Calculated properties

MS1 run on α-MoO3 (Pnma, No. 62), Ge substituting for Mo, 25% Ge finished: computed gap between the highest occupied and lowest unoccupied levels = 0.332 eV